bare Ge(100) slab with p(2×2) dimer buckling, surface Ge atom (bonded to 3 Ge, and to O of the adsorbate; 0.7 Å below the adsorbate-free surface's top heavy atom) beside intact adsorbed EtOH, adsorbate coverage of 0.78 per nm² / r²SCAN+rVV10 / shortest Ge–Ge bond 2.47 angstrom / d_max(Ge–Ge) 2.56 angstrom / Ge–O bond length to the adsorbate 2.12 angstrom